orthorhombic TiVSi$_{4}$ (Amm2, #38) (under biaxial strain of -2.4% in the (010) plane) was studied in DFT-PBEsol, where its longest Si–neighbour distance in the first coordination sphere equals 3.004 angstrom and its strain perpendicular to the (010) plane equals 2.047 %.

monoclinic Ge$_{5}$SiN$_{8}$ (Pm, #6) (+0.75% [010] uniaxial strain) was studied in DFT-PBE, where its longest Si–neighbour distance in the first coordination sphere equals 1.800 angstrom and its mean strain normal to the load axis equals -0.145 %.

monoclinic TiNbGeSi$_{3}$ (C2, #5) (+0.5% [100] uniaxial strain) was studied in DFT-PBEsol, where its longest Si–neighbour distance in the first coordination sphere equals 3.277 angstrom and its mean strain normal to the load axis equals -0.078 %.

Within DFT-PBEsol, CoPtPd2Si4 (Pm) (+1% uniaxial strain along [010]) is found to have a longest Si–neighbour distance in the first coordination sphere of 2.651 angstrom and a mean strain normal to the load axis of -0.402 %.

Within DFT (r2SCAN), C54 TiSi2 (Fddd) is found to have a longest Si–neighbour distance in the first coordination sphere of 2.793 angstrom.

monoclinic CoIr$_{2}$NiSi$_{4}$ (Pm, #6) (under biaxial strain of -1% in the (001) plane) was studied in DFT-PBE, where its longest Si–neighbour distance in the first coordination sphere equals 2.734 angstrom and its strain perpendicular to the (001) plane equals 0.897 %.

triclinic Ti$_{2}$SiGeN$_{4}$O$_{2}$ (P1, #1) (under biaxial strain of -1% in the (001) plane) was studied in DFT-PBEsol, where its longest Si–neighbour distance in the first coordination sphere equals 1.746 angstrom and its strain perpendicular to the (001) plane equals 0.917 %.

Within DFT-PBE, monoclinic Si$_{5}$GeN$_{8}$ (Pm, #6) (under biaxial strain of +1.5% in the (001) plane) is found to have a longest Si–neighbour distance in the first coordination sphere of 1.784 angstrom and a strain perpendicular to the (001) plane of -1.077 %.

monoclinic ZrTiSiGe (Pm, #6) (at a pressure of 9 GPa) was studied in DFT (LDA), where its longest Si–neighbour distance in the first coordination sphere equals 2.851 angstrom and its volume change equals -5.191 %.

Within DFT-PBE, WTi2VSi4 (Pmm2) (-1.5% biaxial strain in the (001) plane) is found to have a longest Si–neighbour distance in the first coordination sphere of 3.077 angstrom and a strain perpendicular to the (001) plane of 1.888 %.

orthorhombic WMo$_{2}$Si$_{6}$ (C222, #21) (under biaxial strain of +0.5% in the (010) plane) was studied in DFT-PBEsol, where its longest Si–neighbour distance in the first coordination sphere equals 2.680 angstrom and its strain perpendicular to the (010) plane equals -0.238 %.

Within DFT (r2SCAN), monoclinic WTi$_{3}$Si$_{3}$Ge (Pm, #6) (under biaxial strain of +2.4% in the (001) plane) is found to have a longest Si–neighbour distance in the first coordination sphere of 3.147 angstrom and a strain perpendicular to the (001) plane of -2.138 %.

orthorhombic Si$_{3}$C$_{2}$ (Imm2, #44) was studied in DFT-PBE, where its longest Si–neighbour distance in the first coordination sphere equals 2.973 angstrom.

Within DFT-PBEsol, orthorhombic ZrTi$_{3}$Si$_{8}$ (C222, #21) (-2% [100] uniaxial strain) is found to have a longest Si–neighbour distance in the first coordination sphere of 3.262 angstrom and a mean strain normal to the load axis of 0.149 %.

Within DFT-PBEsol, monoclinic Ge$_{2}$SiN$_{4}$ (P2$_{1}$/m, #11) (-2% [100] uniaxial strain) is found to have a longest Si–neighbour distance in the first coordination sphere of 1.765 angstrom and a mean strain normal to the load axis of 0.604 %.

orthorhombic TiNiGeSi (Pmn2$_{1}$, #31) was studied in DFT-PBE, where its longest Si–neighbour distance in the first coordination sphere equals 2.658 angstrom.

monoclinic Co$_{2}$GeSi (P2$_{1}$, #4) (under biaxial strain of -1% in the (001) plane) was studied in DFT-PBEsol, where its longest Si–neighbour distance in the first coordination sphere equals 2.818 angstrom and its strain perpendicular to the (001) plane equals 0.959 %.

CoPt3Si8 (Cmmm) (+3% uniaxial strain along [001]) was studied in DFT-PBE, where its longest Si–neighbour distance in the first coordination sphere equals 2.966 angstrom and its mean strain normal to the load axis equals -1.064 %.

Within DFT-PBEsol, orthorhombic Sn$_{2}$Si$_{3}$ (Imm2, #44) (under biaxial strain of +1% in the (100) plane) is found to have a longest Si–neighbour distance in the first coordination sphere of 2.617 angstrom and a strain perpendicular to the (100) plane of -0.647 %.

Within DFT-PBEsol, monoclinic Ge$_{2}$Si (C2/m, #12) (under biaxial strain of +1% in the (010) plane) is found to have a longest Si–neighbour distance in the first coordination sphere of 2.430 angstrom and a strain perpendicular to the (010) plane of -0.458 %.

Within DFT-PBEsol, La5Si5I3 (C2/m) (-3% biaxial strain in the (001) plane) is found to have a longest Si–neighbour distance in the first coordination sphere of 2.451 angstrom and a strain perpendicular to the (001) plane of 2.924 %.

Within DFT-PBEsol, monoclinic Ge$_{3}$Si$_{3}$N$_{8}$ (C2, #5) (under biaxial strain of -1.5% in the (001) plane) is found to have a longest Si–neighbour distance in the first coordination sphere of 1.751 angstrom and a strain perpendicular to the (001) plane of 0.890 %.

monoclinic GeSi$_{3}$O$_{8}$ (P2/m, #10) (under biaxial strain of -1% in the (001) plane) was studied in DFT-PBE, where its longest Si–neighbour distance in the first coordination sphere equals 1.834 angstrom and its strain perpendicular to the (001) plane equals 0.962 %.

monoclinic BaCaSi$_{4}$ (P2/m, #10) (+1% [010] uniaxial strain) was studied in DFT-PBE, where its longest Si–neighbour distance in the first coordination sphere equals 2.478 angstrom and its mean strain normal to the load axis equals -0.319 %.

orthorhombic CoNi$_{3}$Si$_{8}$ (Pmmm, #47) (under biaxial strain of +1% in the (001) plane) was studied in DFT-PBE, where its longest Si–neighbour distance in the first coordination sphere equals 2.366 angstrom and its strain perpendicular to the (001) plane equals -0.747 %.

monoclinic Pt$_{6}$CoNiSi$_{8}$ (Cm, #8) (under biaxial strain of +3% in the (001) plane) was studied in DFT-PBEsol, where its longest Si–neighbour distance in the first coordination sphere equals 2.956 angstrom and its strain perpendicular to the (001) plane equals -2.416 %.

monoclinic HfNiGeSi (Pm, #6) (under biaxial strain of +2.4% in the (001) plane) was studied in DFT-PBE, where its longest Si–neighbour distance in the first coordination sphere equals 2.469 angstrom and its strain perpendicular to the (001) plane equals -2.337 %.

monoclinic Na$_{2}$AlInSi$_{4}$O$_{12}$ (C2, #5) (under biaxial strain of -1.2% in the (001) plane) was studied in DFT-PBE, where its longest Si–neighbour distance in the first coordination sphere equals 1.675 angstrom and its strain perpendicular to the (001) plane equals 0.575 %.

ZrTiSi2 (Pmn21) (-3% biaxial strain in the (001) plane) was studied in DFT-PBE, where its longest Si–neighbour distance in the first coordination sphere equals 2.916 angstrom and its strain perpendicular to the (001) plane equals 1.635 %.

monoclinic HfTi$_{3}$Si$_{4}$ (Pm, #6) (under biaxial strain of -1.2% in the (001) plane) was studied in DFT-PBE, where its longest Si–neighbour distance in the first coordination sphere equals 2.858 angstrom and its strain perpendicular to the (001) plane equals 1.063 %.

Within DFT-PBE, monoclinic Ta$_{7}$WC$_{6}$Si$_{2}$ (Cm, #8) (+1.6% [001] uniaxial strain) is found to have a longest Si–neighbour distance in the first coordination sphere of 2.610 angstrom and a mean strain normal to the load axis of -0.545 %.

monoclinic MgZnSi$_{2}$N$_{4}$ (P2$_{1}$, #4) (-3% [001] uniaxial strain) was studied in DFT-PBE, where its longest Si–neighbour distance in the first coordination sphere equals 1.772 angstrom and its mean strain normal to the load axis equals 0.826 %.